Computed values

According to PBE, PtCu2Al [C2/m] (-1% uniaxial strain along [100]) has a maximum distance from Al to its first-shell neighbors of 2.799 Å and an average Poisson strain of 0.390 %.
According to r2SCAN, RhCuAl4 [Cmmm] (at 10 GPa) has a maximum distance from Al to its first-shell neighbors of 2.916 Å and a change in cell volume of -7.012 %.
According to r2SCAN, In2AlAsSb2 [#44] (+3.6% biaxial strain parallel to (100)) has a maximum distance from Al to its first-shell neighbors of 2.737 Å and an ε⊥ (normal to the (100) plane) of -1.968 %.
According to PBE, Y2Zr3Al3 [#38] (+2% biaxial strain parallel to (010)) has a maximum distance from Al to its first-shell neighbors of 3.440 Å and an ε⊥ (normal to the (010) plane) of -2.357 %.
According to PBEsol, Al4SnO8 [#12] (-0.75% biaxial strain parallel to (001)) has a maximum distance from Al to its first-shell neighbors of 2.018 Å and an ε⊥ (normal to the (001) plane) of 0.468 %.
According to PBEsol, scandium aluminate (ScAlO3) [#8] (-1.5% biaxial strain parallel to (100)) has a maximum distance from Al to its first-shell neighbors of 2.112 Å and an ε⊥ (normal to the (100) plane) of 1.556 %.
According to PBEsol, AgAl3 [#65] has a maximum distance from Al to its first-shell neighbors of 2.868 Å.
According to PBE, InAl2P3 [Cmc21] (-1.5% biaxial strain in the (001) plane) has a maximum distance from Al to its first-shell neighbors of 2.392 Å and an ε⊥ (normal to the (001) plane) of 0.752 %.
According to PBEsol, ordered Ga0.875Al0.125P0.75Sb0.25 [#6] (-3% biaxial strain parallel to (001)) has a maximum distance from Al to its first-shell neighbors of 2.550 Å and an ε⊥ (normal to the (001) plane) of 2.329 %.
At the rev-vdW-DF2 level, Ga3AlB2N6 [Amm2] (at 1 GPa) shows a maximum distance from Al to its first-shell neighbors of 1.790 Å and a change in cell volume of -3.154 %.
At the PBE level, ordered Ga0.75Al0.25N [#6] (-3% biaxial strain parallel to (001)) shows a maximum distance from Al to its first-shell neighbors of 1.896 Å and an ε⊥ (normal to the (001) plane) of 1.911 %.
According to PBEsol, Sc2NbVAl4Sb4 [#21] has a maximum distance from Al to its first-shell neighbors of 3.584 Å.
At the PBE level, InAl5 [#12] (+4.5% uniaxial strain parallel to [001]) shows a maximum distance from Al to its first-shell neighbors of 3.086 Å and an average Poisson strain of -1.946 %.
According to PBE, Ga5AlN6 [#8] (+1.2% biaxial strain parallel to (001)) has a maximum distance from Al to its first-shell neighbors of 1.936 Å and an ε⊥ (normal to the (001) plane) of -0.547 %.
At the PBE level, Al3O4 [#74] shows a maximum distance from Al to its first-shell neighbors of 2.022 Å.
At the r2SCAN level, LaScAl2O6 [Imm2] (+1.5% uniaxial strain along [001]) shows a maximum distance from Al to its first-shell neighbors of 1.959 Å and an average Poisson strain of -0.383 %.
At the r2SCAN level, ordered In0.5Ga0.25Al0.25N [#6] (-1% uniaxial strain parallel to [010]) shows a maximum distance from Al to its first-shell neighbors of 1.974 Å and an average Poisson strain of 0.266 %.
According to PBE+D3(BJ), AlB7N8 [#44] (2 GPa) has a maximum distance from Al to its first-shell neighbors of 1.636 Å and a change in cell volume of -5.205 %.
According to PBEsol, ordered In0.75Al0.25N [#12] (+2% uniaxial strain parallel to [001]) has a maximum distance from Al to its first-shell neighbors of 2.262 Å and an average Poisson strain of -0.593 %.
At the PBE+D3(BJ) level, AlB3N4 [#44] (4 GPa) shows a maximum distance from Al to its first-shell neighbors of 1.689 Å and a change in cell volume of -9.018 %.
According to PBE, In3AlSb3As [Pmmm] (+0.8% uniaxial strain along [100]) has a maximum distance from Al to its first-shell neighbors of 2.944 Å and an average Poisson strain of -0.288 %.
According to PBE, Al2In2BiAs2Sb [#25] (-3% uniaxial strain parallel to [010]) has a maximum distance from Al to its first-shell neighbors of 2.739 Å and an average Poisson strain of 0.839 %.
According to PBE, Al3B5C [Amm2] (-1.5% biaxial strain in the (001) plane) has a maximum distance from Al to its first-shell neighbors of 2.473 Å and an ε⊥ (normal to the (001) plane) of 0.395 %.
At the PBEsol level, ordered Ga0.125Al0.875N [#8] (7.5 GPa) shows a maximum distance from Al to its first-shell neighbors of 1.888 Å and a change in cell volume of -3.433 %.